compound & case & method & remark & result \\
\hline
gaseous Zn(OH)⁻ & singlet, anion of: hydroxozinc & ωB97X-D3(BJ) & - & Hirshfeld charge on Zn -0.46 e; Hirshfeld charge on the hydroxyl group -0.54 e \\
gaseous ZnPh & name: phenylzinc & ωB97X-D3(BJ) & - & Hirshfeld charge on Zn 0.25 e; Hirshfeld charge on the phenyl ligand -0.25 e; spin population (Hirshfeld) of the zinc atom 0.78; Hirshfeld spin population on the phenyl ligand 0.22 \\
gaseous Zn(NHtBu)2⁺ & doublet, cation of: bis(tert-butylamido)zinc & ωB97X-D3(BJ) & - & Hirshfeld charge on Zn 0.62 e; least positive Hirshfeld charge on one tert-butylamido ligand -0.04 e; most positive Hirshfeld charge on one tert-butylamido ligand 0.42 e; spin population (Hirshfeld) of the zinc atom 0.01; lowest Hirshfeld spin population on one tert-butylamido ligand 0.11; highest Hirshfeld spin population on one tert-butylamido ligand 0.88 \\
gaseous ZnEt⁻ & singlet, anion of: ethylzinc & ωB97X-D3(BJ) & - & Hirshfeld charge on Zn -0.45 e; sum of Hirshfeld atomic charges over the CH2CH3 ligand -0.55 e \\
gaseous ZnCl2(SMe2)⁺ & doublet, in loosely held pieces, cation of: dichloro(dimethyl sulfide)zinc & ωB97X-D3(BJ) & - & Hirshfeld charge on Zn 0.61 e; minimum Hirshfeld charge on a single Cl atom -0.22 e; maximum Hirshfeld atomic charge q$_{max}$(Cl) -0.18 e; spin population (Hirshfeld) of the zinc atom 0.01; minimum Cl atomic spin population (Hirshfeld) 0.00; max. Hirshfeld spin on any one Cl atom 0.13 \\
gaseous ZnMe(CH2tBu)⁺ & doublet, cation of: methyl(neopentyl)zinc & ωB97X-D3(BJ) & - & Hirshfeld charge on Zn 0.59 e; methyl ligand charge (Hirshfeld) 0.00 e; Hirshfeld charge on the neopentyl ligand 0.41 e; spin population (Hirshfeld) of the zinc atom 0.11; Hirshfeld spin population on the methyl ligand 0.19; Hirshfeld spin population on the neopentyl ligand 0.70 \\
gaseous ZnMe(CH2Ph) & name: (benzyl)(methyl)zinc & ωB97X-D3(BJ) & - & Hirshfeld charge on Zn 0.49 e; methyl ligand charge (Hirshfeld) -0.23 e; Hirshfeld charge on the benzyl ligand -0.26 e \\
gaseous Zn(allyl)Me⁻ & doublet, anion of: (allyl)(methyl)zinc & ωB97X-D3(BJ) & the ion is at best metastable & Hirshfeld charge on Zn -0.04 e; allyl ligand charge (Hirshfeld) -0.54 e; methyl ligand charge (Hirshfeld) -0.42 e; spin population (Hirshfeld) of the zinc atom 0.71; Hirshfeld spin population on the allyl ligand 0.16; Hirshfeld spin population on the methyl ligand 0.14 \\
gaseous ZnH(OH)⁻ & doublet, anion of: hydrido(hydroxo)zinc & ωB97X-D3(BJ) & the ion is at best metastable & Hirshfeld charge on Zn -0.25 e; Hirshfeld net atomic charge of the lone H substituent at the central Zn -0.25 e; Hirshfeld charge on the hydroxyl group -0.50 e; spin population (Hirshfeld) of the zinc atom 0.80; integrated spin density on the monoatomic H ligand of the central Zn (Hirshfeld partitioning) 0.09; Hirshfeld ρ$_s$(OH ligand) 0.11 \\
gaseous ZnEt2(thf)⁻ & doublet, in loosely held pieces, anion of: diethyl(tetrahydrofuran)zinc & ωB97X-D3(BJ) & the ion is at best metastable & Hirshfeld charge on Zn 0.05 e; spin population (Hirshfeld) of the zinc atom 0.59 \\
gaseous ZnMe(NMe2)⁻ & doublet, anion of: (dimethylamido)(methyl)zinc & ωB97X-D3(BJ) & the ion is at best metastable & Hirshfeld charge on Zn -0.02 e; methyl ligand charge (Hirshfeld) -0.43 e; Hirshfeld charge of the dimethylamido group -0.55 e; spin population (Hirshfeld) of the zinc atom 0.74; Hirshfeld spin population on the methyl ligand 0.14; sum of Hirshfeld atomic spin populations over the dimethylamido ligand 0.12 \\
gaseous Zn(Me-amd)2 & name: bis(N,N'-dimethylacetamidinato)zinc & ωB97X-D3(BJ) & - & Hirshfeld charge on Zn 0.51 e; Hirshfeld charge on each N,N'-dimethylacetamidinato ligand -0.26 e \\
gaseous ZnH2⁺ & doublet, cation of: zinc dihydride & ωB97X-D3(BJ) & - & Hirshfeld charge on Zn 0.78 e; partial charge per H atom (Hirshfeld) 0.11 e; spin population (Hirshfeld) of the zinc atom 0.20; Hirshfeld spin population per H atom 0.40 \\
gaseous ZnMe(NEtMe)⁺ & doublet, cation of: (ethylmethylamido)(methyl)zinc & ωB97X-D3(BJ) & - & Hirshfeld charge on Zn 0.61 e; methyl ligand charge (Hirshfeld) -0.09 e; Hirshfeld charge of the ethylmethylamido group 0.48 e; spin population (Hirshfeld) of the zinc atom 0.04; Hirshfeld spin population on the methyl ligand -0.01; spin population on the NMeEt fragment from Hirshfeld analysis 0.96 \\
gaseous ZnMe(SH) & name: methyl(sulfanyl)zinc & ωB97X-D3(BJ) & - & Hirshfeld charge on Zn 0.47 e; methyl ligand charge (Hirshfeld) -0.21 e; SH group Hirshfeld charge -0.26 e \\
gaseous ZnEt(OiPr) & name: ethyl(isopropoxo)zinc & ωB97X-D3(BJ) & - & Hirshfeld charge on Zn 0.53 e; sum of Hirshfeld atomic charges over the CH2CH3 ligand -0.20 e; Hirshfeld partial charge of the isopropoxo ligand -0.33 e \\